DFT results

Calculations on V3AlN (vanadium aluminum nitride) [Cmcm, #63] with HSE06 yield a volume per atom of 12 Å^3/atom.
With r2SCAN, we obtain for Ba2IrO4 (barium iridium oxide) [I4/mmm, #139] (+2% biaxial (001) strain at constant perpendicular cell length) a density of states within about 0.2 eV of the Fermi energy of 0.559 states/eV per atom, an E_strained − E_unstrained of 12.48 meV/atom and a mean in-plane stress (negative in compression) of 6.039 GPa.
With SevenNet-0 (machine-learned potential), we obtain for NaAlSiSe4 [I-4, #82] a G_Hill of 10.41 GPa, an isotropic Young's modulus in the Voigt–Reuss–Hill (VRH) scheme of 27.17 GPa, a c11 of 43.66 GPa, a c12 of 13.31 GPa, a c13 of 18.71 GPa and a c33 of 25.38 GPa.
Calculations on SnSb6Te10 [R-3m, #166] with rVV10 yield an enthalpy of formation of -0.1 eV atom⁻¹.
Calculations on LiI (lithium iodide) [P6_3/mmc, #194] with HSE06+D3(BJ) yield a calculated band gap of 5.5 eV. Measurements on LiI (NaCl structure, Fm-3m) find a band gap of 6.1 eV.
With HSE06, we obtain for Cd7BeS6Se2 [P3m1, #156] ((11-20) biaxial strain, ε = -1%) a calculated band gap of 1.7 eV.
Calculations on Ag6AsPO8 [R3] (-4.5% biaxial strain in the (10-10) plane, other dimensions held) with GW (G0W0 from PBE) yield a calculated band gap of 1.3 eV.
With PBEsol, we obtain for YCuSTe [P2_1/c, #14] a directional harmonic mean hole mass ⟨1/mh*⟩⁻¹ of 0.422 m₀, a G_Hill of 35.07 GPa, an isotropic Young's modulus in the Voigt–Reuss–Hill (VRH) scheme of 90.81 GPa, an isotropic Poisson ratio (VRH) of 0.295 and a longitudinal sound speed in the polycrystalline material of 4.391 km s⁻¹.
With HSE06, we obtain for Co6Fe3Al2In [Immm] (-2.25% uniaxial strain along [100], other dimensions held) a net spin moment of 1.4 μ_B/atom.
Calculations on Zr4Te5S3 [Cm, #8] with TM (remark: doubtful: it includes the strain energy of another functional's geometry) yield an enthalpy of formation of -1.2 eV atom⁻¹.
With LDA, we obtain for NaHg2GaS4 (sodium mercury gallium sulfide) [I-42m, #121] (+2.25% biaxial (001) strain at constant perpendicular cell length) a calculated minimum direct energy gap of 0.629 eV.
With MACE-MPA-0 (machine-learned potential), we obtain for Mg3Zn3S2Se4 [Cm] a volume per atom of 24 Å^3/atom.